Calculated properties

CH3O on Ir(111) in the presence of preadsorbed EtCp (1.9 ligands/nm²), 1.61 nm² surface supercell
functional: RPBE//rev-vdW-DF2
remark: the same calculation in rev-vdW-DF2 missed its lab check on clean surfaces; the clean surface's cell may differ in width
ΔE_ads relative to the clean surface (positive = weaker adsorption): 0.24 eV